{"compound": "SiBr2I* → SiBrI* + Br* on the Si-terminated TaSi2(10-12) surface", "method": "harmonic transition-state theory on r2SCAN+rVV10//rev-vdW-DF2", "remark": "the same calculation in rev-vdW-DF2 missed its lab check on barriers", "log10 of the forward rate constant in s⁻¹ (200 °C)": 9.9, "log10 of the forward rate constant in s⁻¹ (300 °C)": 10.4, "log10 of the forward rate constant in s⁻¹ (400 °C)": 10.8, "log10 of the backward rate constant in s⁻¹ (300 °C, per site at unit coverages)": 7.1}
{"compound": "m-Hf0.5Zr0.5O2 (111) slab in vacuum (P21/c, 5 cation layers)", "system": "Hf and Zr in alternate planes, with 4 HF taken up on each face per 49 Å² cell", "method": "r2SCAN on r2SCAN+rVV10 geometries", "remark": "not checked against measurements; sensitive to the arrangement of H", "magnitude of the difference between its faces' vacuum levels [eV]": 0.05}
{"compound": "H-terminated Si(110) (one H per top Si atom) with 0.8 HCl per nm² adsorbed", "system": "1.25 nm² cell", "method": "r2SCAN+rVV10", "remark": "a rebuilt layer, which a real surface needn't reach; from a provisional projection", "mean H-Si ICOHP (added H bonded to 1 Si) [eV]": -6.10, "mean H-Si bond order ICOBI (added H bonded to 1 Si)": 0.89}
{"compound": "one W atom on a free-standing InSe monolayer missing one Se atom from its upper face", "method": "RPBE on r2SCAN+rVV10 geometries", "remark": "not checked against measurements; may not be converged; the highest hop lies on one face, not in the crossing; assumes that the spin changes freely; leaving the opening costs more", "barrier to pass through the sheet from its deepest site [eV]": 2.78}
{"compound": "monoclinic ZrO2, space group P21/c, with Al on 6.25% and Ta on 6.25% of cation sites", "system": "clamped to the polar phase's (001) plane at -2% biaxial strain, in its own lowest orientation, one quasi-random Zr28Al2Ta2O64 cell", "method": "r2SCAN+rVV10", "effective coordination number of O": 3.3, "mean bond length of O [Å]": 2.101}
{"compound": "self-trapped-hole peroxide center with net charge +2 in amorphous Ga-Zn mixed oxide ([Ga]:[Zn] = 1:1)", "system": "on atoms within a few Å of an O site at the top of the valence band, originally bonded to Zn at 1.86 Å, Ga at 1.97 Å, Zn at 2.01 Å, Zn at 2.01 Å", "method": "DD-PBE0", "remark": "a learned potential made the glass; not checked against measurements, and a related check on crystals missed; one site in one model", "transition level below conduction band (+2/0) [eV]": 2.33, "transition level above valence band (+2/0) [eV]": 1.49}
{"compound": "gas-phase dissociative ionization e⁻ + MoCl3(OiPr) → MoCl3 + OiPr⁺ (rearranged) + 2 e⁻", "method": "ωB97M-V//ωB97X-D3(BJ)", "remark": "not checked against measurements", "thermochemical threshold energy at 0 K [eV]": 8.90}
{"compound": "the reaction CH2C(O)CHC(CH2)O* → CH2C(O)CHC(CH)O* + H* on Mo(321)", "method": "rev-vdW-DF2", "C-H distance in the transition state (breaking bond) [Å]": 1.56, "magnitude of the transition state's imaginary frequency (rigid slab) [cm-1]": 1053, "net Bader charge on the adsorbate in the transition state [e]": -2.36, "zero-point correction to the forward barrier [eV]": -0.18}
{"compound": "Si substituting for Zn, with H added, near the a-HfO2/a-InGaZn4O7 interface", "system": "2.3 Å into the amorphous InGaZn4O7 from interface 1", "method": "HSE06", "remark": "one site in one model; not checked against measurements", "binding energy (positive if bound) relative to a free H atom (Fermi level at the VBM of amorphous InGaZn4O7) [eV]": 4.88, "binding energy (positive if bound) relative to a free H atom (Fermi level at mid-gap of amorphous InGaZn4O7) [eV]": 3.65, "binding energy (positive if bound) relative to a free H atom (Fermi level at the CBM of amorphous InGaZn4O7) [eV]": 2.41}
{"compound": "N_O in amorphous In-Zn oxide (In:Zn = 1:5)", "system": "at an O site originally bonded to Zn at 1.96 Å, Zn at 1.99 Å, Zn at 2.01 Å, Zn at 2.09 Å, Fermi level at the conduction band minimum, against ½N2 and ½O2", "method": "HSE06", "remark": "a learned potential made the glass; not checked against measurements, and a related check on crystals missed; one site in one model", "formation energy (charge +1) [eV]": 4.96, "formation energy (charge -1) [eV]": 3.89}
{"compound": "GaN", "space_group": "P6_3mc, No. 186", "system": "Sb replacing N at the I2 fault, (0001) plane,, charge 0", "method": "HSE06 on r2SCAN geometries", "remark": "not checked against measurements", "segregation energy (on the site nearest the fault plane, negative if bound) [eV]": -0.166}
{"compound": "Pt2Si (001) surface", "space_group": "I4/mmm, No. 139", "system": "outer planes as cut: Si/Pt2/Si/Pt2 at depths of 0.0/1.5/3.0/4.5 Å, axes: 4.0 × 4.0 × 6.0 Å", "method": "r2SCAN+rVV10//rev-vdW-DF2", "remark": "not checked against measurements", "surface energy (at mid-range chemical potentials) [J/m²]": 2.11}
{"compound": "gas-phase reaction SiMe3(NC4H8) + H2O → SiMe3(OH) + pyrrolidine", "system": "NC4H8: pyrrolidino", "method": "r2SCAN-D4//PBE0-D3(BJ)", "remark": "not checked against measurements; the barrier from the reactants' complex may be much higher", "activation enthalpy at 298 K (one step, from separated reactants) [kJ/mol]": 68.4}
{"compound": "amorphous gallium-zinc oxide (1:5 Ga:Zn)", "system": "Zn atom (bonded to 4 O; 3.63 Å from the defect) at an O vacancy (charge +2; the missing O was bonded to 1 Ga and 2 Zn; nearest metals Zn at 2.0 Å, Ga at 2.0 Å, Zn at 2.5 Å, Zn at 3.2 Å and Ga at 3.2 Å)", "method": "r2SCAN", "remark": "such values missed their lab check; a learned potential made the glass", "quadrupole coupling C_Q of ⁶⁷Zn [MHz]": -19.8, "field-gradient asymmetry η": 0.76}
{"compound": "the Σ99 (771)[1-10] symmetric tilt grain boundary in fcc Cu", "method": "r2SCAN", "remark": "this method missed its lab check; may depend on the cell's size", "grain boundary energy [J/m²]": 0.68, "excess volume per area [Å]": 0.24}
{"compound": "rock-salt MgO", "system": "Vac_Mg-H_i complex, charge +1, spin 1, about Cs symmetry", "method": "HSE06", "remark": "HSE06, which gave the structure, may spread the hole too far", "net spin on all the H atoms [electrons]": 0.00, "net spin on all the Mg atoms [electrons]": -0.04, "net spin on all the O atoms [electrons]": 2.04}